Crystal	Space group	System	Method	Remark	Result
CsFeTe2 (cesium iron telluride)	I4/mcm, #140	-	r2SCAN+rVV10	with most of the surface rearranged	mean surface energy of the equilibrium shape 0.27 J/m²; share of the equilibrium shape on its main form of face 49 %; flatness of the equilibrium shape 1; elongation of the equilibrium shape 1.24; sphericity of the equilibrium shape 0.91; formation energy of a 5 nm particle -0.502 eV per atom
PrIr4Hg2B2 (praseodymium iridium mercury boride)	P-31m, #162	-	r2SCAN	-	mean surface energy of the equilibrium shape 0.92 J/m²; share of the equilibrium shape on its main form of face 58 %; flatness of the equilibrium shape 2.59; elongation of the equilibrium shape 1; sphericity of the equilibrium shape 0.75; formation energy of a 5 nm particle -0.294 eV per atom
Sn5Se8	R-3m	-	r2SCAN+rVV10	-	mean surface energy of the equilibrium shape 0.27 J/m²; share of the equilibrium shape on its main form of face 48 %; flatness of the equilibrium shape 1.69; elongation of the equilibrium shape 1; sphericity of the equilibrium shape 0.85; formation energy of a 5 nm particle -0.342 eV per atom
gadolinium pyrogermanate	P41212, #92	-	r2SCAN	-	mean surface energy of the equilibrium shape 1.24 J/m²; flatness of the equilibrium shape 1.18; elongation of the equilibrium shape 1; sphericity of the equilibrium shape 0.91; formation energy of a 5 nm particle -2.644 eV per atom
NaMoAs (sodium molybdenum arsenide)	P63/m, #176	-	r2SCAN+rVV10	-	mean surface energy of the equilibrium shape 0.46 J/m²; flatness of the equilibrium shape 1; elongation of the equilibrium shape 2.79; sphericity of the equilibrium shape 0.81; formation energy of a 5 nm particle -0.251 eV per atom
CsNb4O10 (cesium niobium oxide)	P-1, #2	-	r2SCAN	-	mean surface energy of the equilibrium shape 0.32 J/m²; share of the equilibrium shape on its main form of face 65 %; flatness of the equilibrium shape 3.77; elongation of the equilibrium shape 1.03; sphericity of the equilibrium shape 0.67; formation energy of a 5 nm particle -2.758 eV per atom
yttrium diselenide	P4/nmm, #129	-	r2SCAN	-	mean surface energy of the equilibrium shape 0.45 J/m²; flatness of the equilibrium shape 1; elongation of the equilibrium shape 1.14; sphericity of the equilibrium shape 0.87; formation energy of a 5 nm particle -1.700 eV per atom
Li2Ni6O7 (lithium nickel oxide)	R-3m, #166	face: (1 0 13)	r2SCAN+U+rVV10	-	mean surface energy of the equilibrium shape 0.98 J/m²; share of the equilibrium shape on its main form of face 55 %; flatness of the equilibrium shape 2.3; elongation of the equilibrium shape 1; sphericity of the equilibrium shape 0.75; formation energy of a 5 nm particle -1.295 eV per atom
Cs2PbC14Bi6	P-6	-	r2SCAN+rVV10	-	mean surface energy of the equilibrium shape 0.41 J/m²; share of the equilibrium shape on its main form of face 74 %; flatness of the equilibrium shape 6.9; elongation of the equilibrium shape 1; sphericity of the equilibrium shape 0.55; formation energy of a 5 nm particle 0.080 eV per atom
Zr3O (zirconium oxide)	Imma, #74	-	r2SCAN	-	mean surface energy of the equilibrium shape 1.89 J/m²; share of the equilibrium shape on its main form of face 23 %; flatness of the equilibrium shape 1.05; elongation of the equilibrium shape 1.01; sphericity of the equilibrium shape 0.96; formation energy of a 5 nm particle -1.248 eV per atom
KSiTe2	P-421c	-	r2SCAN+rVV10	-	mean surface energy of the equilibrium shape 0.19 J/m²; flatness of the equilibrium shape 1; elongation of the equilibrium shape 1.63; formation energy of a 5 nm particle -0.510 eV per atom
GeSi3	P-4m2, #115	face: (0 0 1)	r2SCAN+rVV10	-	mean surface energy of the equilibrium shape 1.57 J/m²; flatness of the equilibrium shape 1; elongation of the equilibrium shape 1.08; sphericity of the equilibrium shape 0.96; formation energy of a 5 nm particle 0.258 eV per atom
magnesium metavanadate	C2/c, #15	-	r2SCAN+U	-	mean surface energy of the equilibrium shape 0.45 J/m²; share of the equilibrium shape on its main form of face 68 %; flatness of the equilibrium shape 1.15; elongation of the equilibrium shape 1.46; sphericity of the equilibrium shape 0.81; formation energy of a 5 nm particle -2.493 eV per atom
titanium(IV) sulfide	Pnma, #62	-	r2SCAN+rVV10	-	mean surface energy of the equilibrium shape 0.54 J/m²; share of the equilibrium shape on its main form of face 44 %; flatness of the equilibrium shape 1.67; elongation of the equilibrium shape 1.44; sphericity of the equilibrium shape 0.86; formation energy of a 5 nm particle -1.387 eV per atom
RbKBeSiSe4	F222	-	r2SCAN+rVV10	-	mean surface energy of the equilibrium shape 0.28 J/m²; share of the equilibrium shape on its main form of face 41 %; flatness of the equilibrium shape 1.02; elongation of the equilibrium shape 2.69; sphericity of the equilibrium shape 0.82; formation energy of a 5 nm particle -1.017 eV per atom
Ni4Cu20Be22PbSn	P4mm, #99	-	r2SCAN	-	mean surface energy of the equilibrium shape 0.74 J/m²; share of the equilibrium shape on its main form of face 73 %; flatness of the equilibrium shape 5.47; elongation of the equilibrium shape 1; formation energy of a 5 nm particle -0.034 eV per atom
Dy2O3	P-3m1	-	r2SCAN	-	mean surface energy of the equilibrium shape 1.10 J/m²; share of the equilibrium shape on its main form of face 62 %; flatness of the equilibrium shape 1.16; elongation of the equilibrium shape 1; sphericity of the equilibrium shape 0.90; formation energy of a 5 nm particle -3.743 eV per atom
intermetallic Mo7Tc2Pb	Cmcm, #63	-	r2SCAN+rVV10	-	mean surface energy of the equilibrium shape 0.88 J/m²; share of the equilibrium shape on its main form of face 79 %; flatness of the equilibrium shape 6.91; elongation of the equilibrium shape 1; sphericity of the equilibrium shape 0.52; formation energy of a 5 nm particle 0.263 eV per atom
V3W	Fm-3m	face: (1 0 0)	r2SCAN	-	mean surface energy of the equilibrium shape 2.85 J/m²; flatness of the equilibrium shape 1; elongation of the equilibrium shape 1; sphericity of the equilibrium shape 0.98; formation energy of a 5 nm particle 0.259 eV per atom
NaHf20Al5Te10 (sodium hafnium aluminum telluride)	P4/m, #83	-	r2SCAN+rVV10	-	mean surface energy of the equilibrium shape 0.47 J/m²; share of the equilibrium shape on its main form of face 74 %; flatness of the equilibrium shape 5.5; elongation of the equilibrium shape 1; sphericity of the equilibrium shape 0.59; formation energy of a 5 nm particle -0.432 eV per atom
SrPdO3 (strontium palladium oxide)	Pbca, #61	-	r2SCAN	-	mean surface energy of the equilibrium shape 0.80 J/m²; share of the equilibrium shape on its main form of face 48 %; flatness of the equilibrium shape 1.09; elongation of the equilibrium shape 3.06; sphericity of the equilibrium shape 0.79; formation energy of a 5 nm particle -1.536 eV per atom
Ta4SnB4 (tantalum tin boride)	Immm, #71	-	r2SCAN	-	mean surface energy of the equilibrium shape 1.00 J/m²; share of the equilibrium shape on its main form of face 73 %; flatness of the equilibrium shape 4.97; elongation of the equilibrium shape 1.15; sphericity of the equilibrium shape 0.60; formation energy of a 5 nm particle -0.526 eV per atom
TaNbC2 (tantalum niobium carbide)	R-3m, #166	-	r2SCAN	-	mean surface energy of the equilibrium shape 1.62 J/m²; share of the equilibrium shape on its main form of face 100 %; flatness of the equilibrium shape 1; elongation of the equilibrium shape 1; sphericity of the equilibrium shape 0.81; formation energy of a 5 nm particle -0.500 eV per atom
intermetallic Li7SrCo10Al12	Amm2, #38	-	r2SCAN	-	mean surface energy of the equilibrium shape 0.66 J/m²; share of the equilibrium shape on its main form of face 69 %; flatness of the equilibrium shape 4.41; elongation of the equilibrium shape 1; sphericity of the equilibrium shape 0.64; formation energy of a 5 nm particle -0.239 eV per atom